Computed values

According to DFT-HSE06, barium copper silicide (BaCu2Si) (R-3m, rhombohedral) has a density of states within about 0.4 eV of the Fermi energy of 0.321 states/eV per atom. At the DFT-HSE06 level, a neutral Au-site vacancy (V_{Au}) in Ba-Ca-Au compound Ba2CaAu (P4/mmm, tetragonal) (32-atom supercell) shows a density of states within about 0.4 eV of the Fermi energy of 0.910 states/eV per atom. At the r2SCAN+SOC level, Lu substituting for Sc (14-fold site) in Sc4PtPd2Zn (R-3m) (1 in 16) shows a density of states within about 0.4 eV of the Fermi energy of 0.644 states/eV per atom. At the DFT-HSE06 level, a neutral Sc-on-Au antisite defect (Sc_{Au}) in Sc-Pd-Au compound Sc5Pd2Au (I4/mcm, tetragonal) (32-atom supercell) shows a density of states within about 0.4 eV of the Fermi energy of 0.734 states/eV per atom. At the HSEsol level, Nb at the Mo position (Nb_{Mo}) (8-fold site) in Ta-Mo compound TaMo4 (I4/mmm, tetragonal) (1/20 substitution) (remark: doubtful: the average over energy may be far from the value at the Fermi level itself, and can even change the other way) shows a density of states within about 0.4 eV of the Fermi energy of 0.338 states/eV per atom. According to vdW-DF2, Sb at the Si position (Sb_{Si}) in iron gallium silicide (Fe5Ga2Si) (I4/mmm, tetragonal) (1/4 substitution) has a density of states within about 0.4 eV of the Fermi energy of 0.848 states/eV per atom, an electron spin polarization in an energy window around E_F of 15.80 %, a net μ_spin per cell of 10.68 μB and a maximum local spin moment of 2.179 μB. According to DFT-r2SCAN, Pt at the Pd position (Pt_{Pd}) (site 1 of 4) in Fe-Co-Pd compound Fe2CoPd9 (P4/mmm, tetragonal) (1/36 substitution) has a density of states within about 0.4 eV of the Fermi energy of 0.773 states/eV per atom, an electron spin polarization in an energy window around E_F of -45.36 %, a net μ_spin per cell of 48 μB and a maximum local spin moment of 3.575 μB. At the DFT-HSE06 level, W at the Ca position (W_{Ca}) in Ca-Mg-Y compound CaMgY2 (P4mm, tetragonal) (1/8 substitution) shows a density of states within about 0.4 eV of the Fermi energy of 0.916 states/eV per atom. At the HSE06+D3(BJ) level, N at the S position (N_{S}) (site 6 of 8) in molybdenum vanadium rhenium sulfide (Mo2VReS8) (Cm, monoclinic) (1/16 substitution) shows a density of states within about 0.4 eV of the Fermi energy of 0.178 states/eV per atom. According to TM, Ge3Si7C2 (Cm) has a density of states within about 0.4 eV of the Fermi energy of 0.073 states/eV per atom. According to HISS, a neutral Ga-on-Nb antisite in NbZn2Ga (P4/mmm) (32-atom cell) has a density of states within about 0.4 eV of the Fermi energy of 0.172 states/eV per atom. According to DFT-HSE06, a neutral H interstitial defect (H_{i}) in Zr4C3O (Cmmm, orthorhombic) (32-atom supercell) has a density of states within about 0.4 eV of the Fermi energy of 0.201 states/eV per atom.